DFT results

Crystal  Case  Method  Remark  Sliding activation barrier Ea [meV per unit cell]  Areal sliding energy barrier [meV Å⁻²]
a bilayer of α-In2Se3-type In2S3 (fourfold side down) on α-In2Se3-type In2S3 (fourfold side up) sliding from AcBbA BcCaB to AcBbA CaAbC stacking  at -2% biaxial strain, sites lettered from the bottom, anions in capitals  r2SCAN+rVV10  not checked against measurements; a layer's own planes slip at some shifts, so it may keep its form only by symmetry; a change to the β form may be easier than sliding  17.11  1.375